Calculated properties

Within r2SCAN molecular dynamics, the recoil ejection of Cl from the surface of H-passivated Si(100)-2×1 (one H on every dimer atom) after an uptake of 3.4 HCl/nm² (kick along the outward normal to the Cl atom, which has 1 Cl-Si bond to the surface and is outermost, 1.18 nm² cell at 0 K, one trajectory after a recoil of 4.685 eV) is found to have a maximum atomic displacement in the slab as the Cl3Si clears the surface of 0.59 Å.